Crystal  Space group  System  Method  Remark  Relative energy vs. the P42/mnm polymorph [meV/atom]
CO2  P4_2/mnm, tetragonal  relaxed from P41212  B1WC  doubtful: it includes the strain energy of another functional's geometry  -0.36
CSe2  Cmce  -  HISS+SOC  doubtful: it includes the strain energy of another functional's geometry  -8.76
zinc-blende HgTe  -  -  WC  doubtful: it includes the strain energy of another functional's geometry  -42.93